An N atom (bonded to H, C and Si, and to Ta of the surface; one of 2 alike) of intact adsorbed SiH2(NHtBu)2 on clean cubic TaN(100) in a distorted geometry (areal coverage of 0.65 per square nanometer) was studied in r2SCAN ΔSCF on r2SCAN+rVV10 geometries (remark: its lab check passed, but had no case like this; the thin slab distorts; the surface is metastable, as it has a lower form; the slab is probably too thin, so it may be 0.4 eV off), where its initial-state part of the N 1s shift (relative to the substrate's own line) equals 0.12 eV.